Relaxed structures from a DFT study of Rh(cyclo[CCHCHCHCH]) adsorbed on Al/Rh-terminated RhAl(110) precovered with 4.9 AlCl per nm²

They can include metastable forms and reference structures, such as a clean host or a free molecule. Learned potentials proposed many of the starting structures, and made any amorphous part.

A slab (Al37C5Cl5H4Rh33), relaxed in rev-vdW-DF2 with the first 32 atoms held:
84
Lattice="10.3569 0 0 -3.4523 9.7646 0 0 0 25" pbc="T T F"
Rh 0.863 1.221 6
Al 3.452 1.221 6
Rh 6.042 1.221 6
Al 8.631 1.221 6
Al 0 3.662 6
Rh 2.589 3.662 6
Al 5.178 3.662 6
Rh 7.768 3.662 6
Rh -0.863 6.103 6
Al 1.726 6.103 6
Rh 4.315 6.103 6
Al 6.905 6.103 6
Al -1.726 8.544 6
Rh 0.863 8.544 6
Al 3.452 8.544 6
Rh 6.042 8.544 6
Al 0 0 8.114
Rh 2.589 0 8.114
Al 5.178 0 8.114
Rh 7.768 0 8.114
Rh -0.863 2.441 8.114
Al 1.726 2.441 8.114
Rh 4.315 2.441 8.114
Al 6.905 2.441 8.114
Al -1.726 4.882 8.114
Rh 0.863 4.882 8.114
Al 3.452 4.882 8.114
Rh 6.042 4.882 8.114
Rh -2.589 7.324 8.114
Al 0 7.324 8.114
Rh 2.589 7.324 8.114
Al 5.179 7.324 8.114
Rh 0.857 1.231 10.196
Rh 6.032 1.23 10.248
Al 8.627 1.215 10.236
Rh 7.815 3.627 10.22
Al 0.014 3.659 10.222
Rh 2.596 3.658 10.229
Al 5.191 3.672 10.249
Rh -0.844 6.076 10.19
Al 1.739 6.097 10.224
Rh 4.277 6.128 10.211
Al 6.894 6.091 10.207
Al -1.735 8.532 10.208
Rh 0.906 8.537 10.21
Rh 6.013 8.556 10.227
Al 3.463 1.214 10.256
Al 3.456 8.55 10.258
Rh 6.071 4.92 12.212
Al -0.01 7.314 12.244
Al 1.809 2.353 12.342
Rh -2.575 7.318 12.275
Al -3.438 9.745 12.347
Rh -0.908 9.677 12.272
Rh -0.78 2.43 12.401
Rh 4.309 2.472 12.434
Al 6.92 2.538 12.374
Rh 0.862 4.885 12.386
Al 3.52 4.858 12.378
Al 8.592 4.934 12.421
Al 1.636 9.726 12.435
Rh 4.347 9.742 12.395
Rh 2.621 7.277 12.46
Al 5.256 7.292 12.458
Al 0.198 3.606 14.35
Al -1.742 8.373 14.281
Rh 6.124 1.228 14.416
Al 8.519 1.437 14.374
Al 1.564 6.217 14.4
Al 3.338 8.641 14.439
C 4.346 2.577 14.497
H 5.859 4.205 14.95
H 3.22 0.71 15.07
C 5.406 3.255 15.234
C 4.015 1.411 15.306
Cl -0.053 7.348 15.697
Cl 1.794 4.513 15.935
Cl -2.909 9.253 15.903
Cl -0.968 2.734 16.158
C 5.784 2.457 16.349
Cl 3.652 7.536 16.284
C 4.917 1.311 16.395
H 6.556 2.697 17.076
H 4.928 0.532 17.154

A slab (Al37C5Cl5H4Rh33), relaxed in rev-vdW-DF2 with the first 32 atoms held:
84
Lattice="10.3569 0 0 -3.4523 9.7646 0 0 0 25" pbc="T T F"
Rh 0.863 1.221 6
Al 3.452 1.221 6
Rh 6.042 1.221 6
Al 8.631 1.221 6
Al 0 3.662 6
Rh 2.589 3.662 6
Al 5.178 3.662 6
Rh 7.768 3.662 6
Rh -0.863 6.103 6
Al 1.726 6.103 6
Rh 4.315 6.103 6
Al 6.905 6.103 6
Al -1.726 8.544 6
Rh 0.863 8.544 6
Al 3.452 8.544 6
Rh 6.042 8.544 6
Al 0 0 8.114
Rh 2.589 0 8.114
Al 5.178 0 8.114
Rh 7.768 0 8.114
Rh -0.863 2.441 8.114
Al 1.726 2.441 8.114
Rh 4.315 2.441 8.114
Al 6.905 2.441 8.114
Al -1.726 4.882 8.114
Rh 0.863 4.882 8.114
Al 3.452 4.882 8.114
Rh 6.042 4.882 8.114
Rh -2.589 7.324 8.114
Al 0 7.324 8.114
Rh 2.589 7.324 8.114
Al 5.179 7.324 8.114
Rh 0.853 1.242 10.195
Al 8.622 1.232 10.242
Rh 7.782 3.629 10.216
Al 0.01 3.662 10.239
Rh 2.596 3.658 10.205
Rh -0.869 6.121 10.208
Al 1.734 6.097 10.234
Rh 4.311 6.09 10.171
Al 6.91 6.097 10.206
Al -1.71 8.541 10.218
Rh 0.877 8.545 10.219
Al 3.438 8.547 10.233
Rh 6.049 8.544 10.199
Al 3.466 1.231 10.28
Rh 6.034 1.226 10.251
Al 5.161 3.643 10.264
Al 0.024 0.006 12.268
Rh 0.85 4.843 12.314
Al -1.727 4.885 12.279
Rh 6.084 4.92 12.257
Rh 2.63 7.33 12.313
Al 5.183 7.291 12.261
Rh -0.898 9.681 12.288
Rh 4.384 9.733 12.315
Rh -0.837 2.443 12.448
Al 1.756 2.391 12.42
Rh 4.242 2.511 12.433
Rh -2.582 7.321 12.407
Al 0.073 7.276 12.445
Al 5.135 -0.001 12.522
Al 6.871 2.452 12.528
Al 3.45 4.915 12.512
Al 6.828 6.05 14.299
Al 8.795 1.075 14.406
Al -0.048 3.91 14.376
Al 3.55 8.308 14.369
Al -1.799 8.658 14.36
C 4.61 2.249 14.473
Rh 6.42 0.86 14.625
H 3.482 0.386 14.995
H 6.116 3.825 14.981
C 4.25 1.094 15.262
C 5.636 2.9 15.258
Cl 0.089 0.132 15.716
Cl 8.248 4.956 15.696
Cl 5.158 6.905 15.698
Cl -0.669 7.948 16.052
Cl 0.969 3.57 16.214
C 5.059 1.008 16.435
C 5.932 2.143 16.433
H 4.972 0.254 17.213
H 6.636 2.423 17.213

A slab (Al37C5Cl5H4Rh33), relaxed in rev-vdW-DF2 with the first 32 atoms held:
84
Lattice="10.3569 0 0 -3.4523 9.7646 0 0 0 25" pbc="T T F"
Rh 0.863 1.221 6
Al 3.452 1.221 6
Rh 6.042 1.221 6
Al 8.631 1.221 6
Al 0 3.662 6
Rh 2.589 3.662 6
Al 5.178 3.662 6
Rh 7.768 3.662 6
Rh -0.863 6.103 6
Al 1.726 6.103 6
Rh 4.315 6.103 6
Al 6.905 6.103 6
Al -1.726 8.544 6
Rh 0.863 8.544 6
Al 3.452 8.544 6
Rh 6.042 8.544 6
Al 0 0 8.114
Rh 2.589 0 8.114
Al 5.178 0 8.114
Rh 7.768 0 8.114
Rh -0.863 2.441 8.114
Al 1.726 2.441 8.114
Rh 4.315 2.441 8.114
Al 6.905 2.441 8.114
Al -1.726 4.882 8.114
Rh 0.863 4.882 8.114
Al 3.452 4.882 8.114
Rh 6.042 4.882 8.114
Rh -2.589 7.324 8.114
Al 0 7.324 8.114
Rh 2.589 7.324 8.114
Al 5.179 7.324 8.114
Rh 0.826 1.248 10.211
Al 3.446 1.206 10.249
Rh 6.03 1.227 10.248
Rh 7.789 3.623 10.21
Al 0.009 3.652 10.224
Rh 2.595 3.657 10.229
Rh -0.831 6.095 10.19
Al 1.733 6.09 10.222
Rh 4.303 6.106 10.196
Al 6.913 6.115 10.208
Rh 0.912 8.512 10.22
Al 3.457 8.549 10.236
Al -1.719 8.559 10.208
Rh 6.021 8.567 10.227
Al 8.626 1.216 10.258
Al 5.188 3.654 10.256
Al -1.721 4.895 12.244
Rh -0.89 9.725 12.212
Al 3.563 4.834 12.342
Rh 6.109 4.954 12.272
Rh -2.58 7.313 12.275
Al 5.201 7.317 12.347
Al 1.771 2.386 12.378
Rh 4.284 2.436 12.433
Al 6.91 2.539 12.435
Rh 0.859 4.883 12.386
Rh 2.627 7.249 12.401
Al -0.062 7.343 12.421
Al 1.639 9.718 12.374
Rh 4.348 9.743 12.394
Rh -0.808 2.427 12.461
Al -3.397 9.703 12.459
Al 1.844 5.936 14.35
Al 7.059 6.176 14.281
Rh 6.06 1.141 14.416
Al 8.5 1.298 14.439
Al -0.161 3.778 14.399
Al 3.212 8.579 14.373
C 4.194 2.365 14.496
H 3.169 0.394 14.949
H 5.575 4.052 15.066
C 3.911 1.14 15.233
C 5.182 3.069 15.304
Cl 8.587 4.923 15.698
Cl 1.518 4.128 15.937
Cl 5.841 6.985 15.903
Cl 2.277 7.326 16.157
C 4.788 1.053 16.349
Cl 9.639 1.371 16.289
C 5.578 2.255 16.394
H 4.821 0.247 17.078
H 6.314 2.508 17.154

A slab (Al37C5Cl5H4Rh33), relaxed in rev-vdW-DF2 with the first 32 atoms held:
84
Lattice="10.3569 0 0 -3.4523 9.7646 0 0 0 25" pbc="T T F"
Rh 0.863 1.221 6
Al 3.452 1.221 6
Rh 6.042 1.221 6
Al 8.631 1.221 6
Al 0 3.662 6
Rh 2.589 3.662 6
Al 5.178 3.662 6
Rh 7.768 3.662 6
Rh -0.863 6.103 6
Al 1.726 6.103 6
Rh 4.315 6.103 6
Al 6.905 6.103 6
Al -1.726 8.544 6
Rh 0.863 8.544 6
Al 3.452 8.544 6
Rh 6.042 8.544 6
Al 0 0 8.114
Rh 2.589 0 8.114
Al 5.178 0 8.114
Rh 7.768 0 8.114
Rh -0.863 2.441 8.114
Al 1.726 2.441 8.114
Rh 4.315 2.441 8.114
Al 6.905 2.441 8.114
Al -1.726 4.882 8.114
Rh 0.863 4.882 8.114
Al 3.452 4.882 8.114
Rh 6.042 4.882 8.114
Rh -2.589 7.324 8.114
Al 0 7.324 8.114
Rh 2.589 7.324 8.114
Al 5.179 7.324 8.114
Rh 0.86 1.236 10.189
Rh 6.028 1.232 10.243
Al 8.625 1.219 10.231
Rh 7.819 3.624 10.224
Al 0.014 3.66 10.234
Rh 2.593 3.656 10.227
Al 5.199 3.666 10.249
Rh -0.838 6.082 10.207
Al 1.731 6.095 10.222
Rh 4.28 6.125 10.203
Al 6.897 6.089 10.206
Al -1.73 8.533 10.212
Rh 0.897 8.533 10.224
Al 3.451 8.553 10.244
Rh 6.011 8.553 10.211
Al 3.461 1.212 10.261
Rh 6.082 4.911 12.212
Al 3.545 4.842 12.334
Rh -2.579 7.323 12.271
Al -0.007 7.318 12.329
Rh -0.918 9.682 12.288
Al -3.447 9.753 12.289
Rh -0.779 2.418 12.417
Al 1.806 2.36 12.365
Rh 4.322 2.466 12.435
Al 6.954 2.527 12.422
Rh 0.872 4.885 12.409
Al 8.596 4.939 12.407
Rh 2.622 7.274 12.422
Al 5.259 7.291 12.444
Al 1.634 9.744 12.426
Rh 4.342 9.747 12.359
Al -1.901 8.457 14.291
Al 0.075 3.656 14.364
Al 1.871 6.054 14.389
Al 3.291 8.638 14.374
Rh 6.187 1.188 14.451
Al 8.657 1.252 14.455
C 4.403 2.553 14.494
H 5.909 4.188 14.949
H 3.303 0.664 15.046
C 5.452 3.241 15.236
C 4.074 1.385 15.299
Cl 6.774 9.598 15.665
Cl 1.746 4.361 15.946
Cl -0.635 7.613 15.888
Cl 9.145 3.056 16.118
Cl 3.114 7.297 16.18
C 4.959 1.3 16.402
C 5.817 2.453 16.359
H 6.579 2.7 17.094
H 4.958 0.529 17.17

A slab (Al37Cl5Rh32), relaxed in rev-vdW-DF2 with the first 32 atoms held:
74
Lattice="10.3569 0 0 -3.4523 9.7646 0 0 0 25" pbc="T T F"
Rh 0.863 1.221 6
Al 3.452 1.221 6
Rh 6.042 1.221 6
Al 8.631 1.221 6
Al 0 3.662 6
Rh 2.589 3.662 6
Al 5.178 3.662 6
Rh 7.768 3.662 6
Rh -0.863 6.103 6
Al 1.726 6.103 6
Rh 4.315 6.103 6
Al 6.905 6.103 6
Al -1.726 8.544 6
Rh 0.863 8.544 6
Al 3.452 8.544 6
Rh 6.042 8.544 6
Al 0 0 8.114
Rh 2.589 0 8.114
Al 5.178 0 8.114
Rh 7.768 0 8.114
Rh -0.863 2.441 8.114
Al 1.726 2.441 8.114
Rh 4.315 2.441 8.114
Al 6.905 2.441 8.114
Al -1.726 4.882 8.114
Rh 0.863 4.882 8.114
Al 3.452 4.882 8.114
Rh 6.042 4.882 8.114
Rh -2.589 7.324 8.114
Al 0 7.324 8.114
Rh 2.589 7.324 8.114
Al 5.179 7.324 8.114
Rh 0.862 1.242 10.187
Al 3.476 1.246 10.227
Rh 6.093 1.188 10.241
Al 8.63 1.219 10.235
Rh 7.81 3.628 10.23
Al 0 3.662 10.23
Rh 2.546 3.696 10.229
Al 5.178 3.662 10.244
Rh -0.863 6.081 10.187
Al 1.726 6.106 10.237
Rh 4.262 6.135 10.24
Al 6.879 6.078 10.226
Al -1.727 8.544 10.203
Rh 0.907 8.536 10.211
Rh 5.995 8.552 10.212
Al 3.451 8.543 10.279
Rh 4.317 2.444 12.249
Rh 6.038 4.879 12.249
Al -0.042 7.341 12.218
Al -3.412 9.748 12.217
Rh -2.583 7.354 12.274
Rh -0.873 9.734 12.275
Al 5.1 0.054 12.415
Rh -0.805 2.419 12.41
Al 1.812 2.381 12.409
Al 6.853 2.497 12.442
Al 3.502 4.828 12.444
Rh 0.802 4.905 12.412
Al 8.542 4.946 12.409
Al 5.252 7.268 12.415
Rh 7.774 0.025 12.534
Rh 2.577 7.298 12.537
Al -1.728 8.544 14.228
Al 8.978 1.083 14.402
Al -0.005 3.663 14.364
Al 1.378 6.241 14.406
Al 3.451 8.548 14.407
Cl -0.256 7.497 15.737
Cl -3.21 9.593 15.733
Cl 8.928 2.731 16.061
Cl 1.429 4.599 16.06
Cl 3.451 8.556 16.536
